* aqueous Si-O scission with F⁻ as the etching species (Si(OSiH$_{3}$)$_{2}$(OH)-OSiH$_{3}$ cluster for SiO$_{2}$), extra explicit waters: 3, etchant: 1 M, mechanism: associative: PBE0-D3(BJ)/SMD//B3LYP-D4 (remark: this method missed its lab check) Gibbs energy of activation at 25 °C taken as the largest increase from the reactants or any preceding minimum 77.0 kJ mol⁻¹, log10 of the Eyring rate constant per bond (s⁻¹) at 25 °C and 1 M etchant -0.7
* the gas-phase reaction [Be(NMe2)2]2 → 2 Be(NMe2)2: a collision-limit estimate on PBE0-D3(BJ) (remark: not checked against measurements) upper bound on log10(k∞/s⁻¹) at 200 °C -5.5, upper bound on log10(k∞/s⁻¹) at 300 °C -1.1, upper bound on log10(k∞/s⁻¹) at 400 °C 2.0
* gas-phase dissociation SiH3(OEt) → SiH2(OEt) + H: ωB97M-V//ωB97X-D3(BJ) (remark: not checked against measurements) dissociation energy at 0 K 3.94 eV
* Si–O bond cleavage by aqueous H$_{2}$F$_{3}$⁻ in the low-k organosilicate cluster model Si(OSiH$_{3}$)$_{2}$(CH$_{3}$)-OSiH$_{3}$, extra explicit waters: 3, etchant: 1 M, mechanism: associative: r2SCAN-D4/SMD//B3LYP-D4 (remark: this method missed its lab check; in ωB97M-V/SMD it lies below a neighboring minimum, so is no barrier from that side) Gibbs energy change from the separated reactants to transition state 2 (Si–O bond scission accompanied by 2 hydrogen transfers) at 25 °C 52.1 kJ mol⁻¹
* the gas-phase dissociative ionization e⁻ + SiMe2(vinyl) → SiMe(vinyl)⁺ + CH3 + 2 e⁻: B2GP-PLYP-D3(BJ)//ωB97X-D3(BJ) (remark: not checked against measurements) thermochemical reaction threshold ΔE(0 K) 10.19 eV
* α-quartz silica [P3$_{2}$21, trigonal], platinum interstitial, total spin moment of 1 μB in the -1 charge state and 0 μB in the -2 charge state, with a metastable structure in the -2 charge state: HISS + one-dimensional multiphonon theory with HSE06 coupling (remark: one charge is never the lowest (negative U); the repulsion is overstated; such values missed their lab check badly, and real capture can be far faster) direct non-radiative multiphonon capture cross-section for electrons at 300 K, defect initially in charge state -1 3.4e-18 cm²
* amorphous InGaZnO$_{4}$ surface with OH at an areal density of 6.9 nm⁻², surface Zn atom (bonded to 4 O; 2.5 Å below the adsorbate-free surface's top heavy atom) beside intact adsorbed InCl3, surface coverage 0.86 nm⁻²: HSE06 ΔSCF on r2SCAN+rVV10 geometries (remark: its lab check passed, but had no case like this; one small patch, and a learned potential made the glass; the surface is metastable, as it has a lower form; partly dissociated, with a bond stretched by over 18%; its calibration, in a metal, may not carry over; a bond of the surface opens) Zn 2p3/2 XPS binding energy referred to the vacuum level of the surface before adsorption and calibrated to a single measured peak 1026.15 eV
* reaction COBr(g) + e⁻ → CO⁺(g) + Br(g) + 2e⁻: ωB97M-V//ωB97X-D3(BJ) (remark: not checked against measurements) thermochemical reaction threshold ΔE(0 K) 14.06 eV